Simulation summary

Task: estimate the ωB97M-V/SMD//B3LYP-D4 with 12 explicit outer waters plus a DLPNO-CCSD(T) correction found without them result for the dissociation of C<sub>6</sub>H<sub>8</sub>N<sub>3</sub>O<sub>2</sub>⁻ into H⁺ and C<sub>6</sub>H<sub>7</sub>N<sub>3</sub>O<sub>2</sub>²⁻ in water (ligand, in any protonation state: L-histidinate) (remark: the method's mean absolute error on like measurements is 1.0 log units).
Answer: pKa (25 °C) 14.2

Task: estimate the DFT (PBEsol) result for Mo2 cluster adsorbed on clean RuAl(110) (most stable horizontal arrangement).
Answer: r<sub>min</sub>(Mo-Mo) within the cluster 2.89 angstrom, shortest distance to a surface Ru atom 2.33 angstrom, Bader net charge on the supported cluster (positive = electron-deficient) 0.05 e, μ<sub>spin</sub>(cluster), Hirshfeld 0.0 Bohr magnetons and adhesion energy of the cluster to the support, without cluster relaxation energy (positive = attractive) 9.64 eV

Q: What does rev-vdW-DF2 give for a 3-atom Nb cluster on monolayer MoS2 (lowest form found, unreacted with the surface) (remark: the same calculation in r2SCAN+rVV10 missed its lab check; rests on an intact structure that is metastable against reacting with the surface)?
A: The energy released per atom when isolated adatoms aggregate into the cluster (positive if exothermic) is 1.79 eV, the E<sub>detach</sub> (one atom to an isolated adatom) is 2.88 eV and the excess energy per atom relative to the bulk metal is 2.61 eV.

Q: What does r2SCAN+rVV10 give for the reaction O-H* + (O)2Hf(NEtMe)2* → (O)3Hf(NEtMe)* + HNEtMe (later ligand exchange; following O-H* + Hf(NEtMe)4 → O-Hf(NEtMe)3* + HNEtMe and then O-H* + O-Hf(NEtMe)3* → (O)2Hf(NEtMe)2* + HNEtMe; the grafted Hf is bonded to two O of the surface) on a-SiO<sub>2</sub> surface, OH coverage 4.1 nm⁻² (1.45 nm² simulation cell) (remark: not checked against measurements; one patch of a glass that a learned potential made)?
A: The reaction energy to separated products at the most favorable site found is 0.13 eV.

Task: estimate the DFT (LDA) result for layered hexagonal (held flat) AlN with Sc on 25% of the cation sites (stress-free, one quasi-random Al36Sc12N48 cell) (remark: not checked against measurements).
Answer: E − E<sub>wz</sub> 66.4 meV per formula unit

Q: What does ωB97M-V//ωB97X-D3(BJ) give for gas-phase negative ion formation via e⁻ + NbOBr<sub>2</sub> → NbOBr⁻ + Br (remark: not checked against measurements)?
A: The thermodynamic threshold (T = 0 K) is 2.37 eV.

Task: estimate the scalar-relativistic r2SCAN result for a neutral Cu atom interacting with a neutral Ta atom in vacuum (lowest electronic state found, positive when Ta carries the partial positive charge).
Answer: dipole moment at R = 0.8 Å 3.60 D, dipole moment at R = 0.9 Å 3.76 D, dipole moment at R = 1 Å 3.84 D, dipole moment at R = 1.1 Å 3.78 D, dipole moment at R = 1.2 Å 3.59 D and dipole moment at R = 1.3 Å 3.38 D

Task: estimate the transition-state theory on optB88-vdW//r2SCAN+rVV10 result for the reaction Hf(NMe2)4 → C8H23HfN4* + H* (by C-H scission; Hf(NMe2)4 = tetrakis(dimethylamido)hafnium) at a full inhibitor layer of ethanol (bound by EtOH → C2H5O* + ½ H2; 5.4 per nm²) on bare Co(0001) (1.47 nm² cell, gas at 10 Pa) (remark: not checked against measurements; an unconfirmed saddle; assumes that the H is carried off; the inhibitors move aside, over an unknown barrier; with estimated vibrations).
Answer: log10 of the site-normalised net rate (s⁻¹) at 150 °C, parallel reactions not considered -17.8, log10 of the site-normalised net rate (s⁻¹) at 250 °C, parallel reactions not considered -15.4 and log10 of the site-normalised net rate (s⁻¹) at 350 °C, parallel reactions not considered -13.8